A top Hf atom (originally bonded to 4 O and 3 Cl) carrying 1 NMe3 on chlorinated monoclinic HfO2(-111), with 9.2 Cl per nm² (1.31 nm² cell) was studied in r2SCAN+rVV10 (remark: includes the strain of a crowded layer), where its Bader charge q of the hafnium atom equals 2.50 e, its total net charge on the ligands (Bader) equals 0.11 e, its Δz(Hf), outward positive equals 3.76 angstrom, its shortest Hf-surface bond distance, d_min equals 2.48 angstrom and its number of surface atoms still bonded to the Hf atom equals 3.